Formula & Symmetry & Functional & Result \\
\hline
La$_{12}$Co$_{6}$Au intermetallic & No. 204 & r2SCAN + spin-orbit coupling & La orbital moment for magnetization along the c axis -0.005 μB; Au orbital moment for magnetization along the c axis -0.009 μB; La orbital magnetic moment (spin quantization axis along a) -0.004 μB; Au orbital magnetic moment (spin quantization axis along a) 0.000 μB \\
Fe$_{3}$Al$_{2}$ intermetallic & No. 43 & r2SCAN + spin-orbit coupling & Al orbital magnetic moment (spin quantization axis along a) -0.002 μB; Al orbital moment for magnetization along the c axis -0.003 μB \\
Ba$_{2}$YOsO$_{6}$ (barium yttrium osmium oxide) & No. 225 & r2SCAN + spin-orbit coupling & Os orbital moment for magnetization along the c axis -0.080 μB; O orbital moment for magnetization along the c axis 0.008 μB; Os orbital moment for magnetization along [110] -0.080 μB; O orbital moment for magnetization along [110] 0.008 μB \\
Ta$_{2}$CoP (tantalum cobalt phosphide) & No. 11 & r2SCAN + spin-orbit coupling & m$_{L}$(Co) with the spin axis along [1 0 0.57] 0.041 μB \\
Li$_{2}$EuHfF$_{8}$ (lithium europium hafnium fluoride) & No. 82 & r2SCAN + spin-orbit coupling & Eu orbital moment for magnetization along the c axis -0.010 μB; Eu orbital moment for magnetization along [110] -0.020 μB \\
Rb$_{2}$MnCl$_{5}$ (rubidium manganese chloride) & No. 107 & r2SCAN + spin-orbit coupling & Mn orbital moment for magnetization along the c axis -0.007 μB; Mn orbital magnetic moment (spin quantization axis along a) 0.006 μB \\
LiNbO3-type LiOsO$_{3}$ & No. 161 & r2SCAN + spin-orbit coupling & Os orbital moment for magnetization along the c axis -0.045 μB; Os orbital magnetic moment (spin quantization axis along a) -0.058 μB \\
La$_{2}$FeSbO$_{7}$ & No. 74 & r2SCAN + spin-orbit coupling & m$_{orb}$(Fe) for M ∥ b 0.016 μB; Fe orbital moment for magnetization along the c axis 0.015 μB \\
CrCoPt$_{2}$ intermetallic & No. 123 & r2SCAN + spin-orbit coupling & Pt orbital moment for magnetization along the c axis 0.064 μB; Co orbital magnetic moment (spin quantization axis along a) 0.066 μB \\
V$_{2}$Co$_{3}$Rh$_{3}$ intermetallic & No. 47 & r2SCAN + spin-orbit coupling & m$_{orb}$(V) for M ∥ b -0.019 μB \\
Hf$_{2}$CrAl intermetallic & No. 123 & r2SCAN + spin-orbit coupling & Hf orbital moment for magnetization along the c axis -0.017 μB; Al orbital moment for magnetization along the c axis -0.002 μB; Hf orbital magnetic moment (spin quantization axis along a) -0.019 μB; Al orbital magnetic moment (spin quantization axis along a) 0.002 μB \\
Mo$_{2}$FeB$_{2}$ (molybdenum iron boride) & No. 71 & r2SCAN + spin-orbit coupling & m$_{L}$(Fe) with the spin axis along [0 −0.88 1] 0.050 μB \\
VAu6In & P4/mmm & r2SCAN + spin-orbit coupling & V orbital moment for magnetization along the c axis 0.063 μB; In orbital moment for magnetization along the c axis 0.003 μB; V orbital magnetic moment (spin quantization axis along a) 0.067 μB; In orbital magnetic moment (spin quantization axis along a) -0.001 μB \\
FeIr$_{6}$Ga intermetallic & No. 123 & r2SCAN + spin-orbit coupling & Fe orbital moment for magnetization along the c axis 0.092 μB; Fe orbital magnetic moment (spin quantization axis along a) 0.083 μB \\
NiAs-type CrSb & No. 194 & r2SCAN + spin-orbit coupling & Cr orbital moment for magnetization along the c axis 0.010 μB; Cr orbital magnetic moment (spin quantization axis along a) 0.004 μB \\
V$_{2}$Pt intermetallic & No. 69 & r2SCAN + spin-orbit coupling & m$_{orb}$(V) for M ∥ b 0.003 μB; V orbital moment for magnetization along the c axis -0.017 μB \\